Calculated properties

[DFT (PBEsol)] CaTiO2F2 (R3m): E_form = -3.32 eV/atom
[PBE+D3(BJ)] SiPI (#46): cell length a = 5.897 Å, unit-cell parameter b = 5.017 Å, unit-cell parameter c = 11.71 Å, density = 3.566 g/cc, average nearest-neighbor distance = 2.339 Å
[DFT (PBEsol)] HfSiC2 (#156), P3m1 order with 38% unlike pairs (remark: doubtful: it includes the strain energy of another functional's geometry): E_form = -0.08 eV/atom
[r2SCAN meta-GGA] Al2NP (#160): cell length a = 3.458 Å, unit-cell parameter c = 17.35 Å, density = 2.743 g/cc, average nearest-neighbor distance = 2.025 Å